Simulation summary

TiVO4 (No. 119), initially of Imm2 symmetry | DFT-HSE06 | largest atomic spin magnetic moment: 0.802 μB
tetratantalum hafnium pentacarbide (No. 166), (0001) plane strained biaxially by +1%, remaining dimensions unchanged | DFT-PBE | calculated band gap: 0.00 eV
2H-gold, (11-20) plane strained biaxially by +1%, remaining dimensions unchanged | DFT-PBE | calculated band gap: 0.00 eV; vs experimental value: unstrained Au (phase not stated): band gap = 0 eV (a metal, no gap)
CoPdSi2Ge2 (No. 166) | DFT-PBEsol | D(EF): 0.258 states/eV per atom
La2FeCoSi2 (No. 115), (001) biaxial strain, ε = -1.5% | DFT-PBEsol (remark: doubtful: the average over energy may be far from the value at the Fermi level itself, and can even change the other way) | density of states N(E) averaged over approximately EF ± 0.2 eV: 0.488 states/eV per atom
RuNbO4 (Cmmm), +1.6% uniaxial strain along [100], other dimensions held | DFT-PBE | mean nearest-neighbor separation: 2.027 angstrom | smallest first-neighbour distance of oxygen: 2.017 angstrom | longest O–X distance (X = first-shell neighbor): 2.049 angstrom
AlGa5P6 (No. 8), (100) biaxial strain, ε = +2% | PBEsol+D3(BJ) | calculated band gap: 1.21 eV
AlGa2N3 (No. 156) | PET-OMat-S (machine-learned potential) | incompressibility: 175 GPa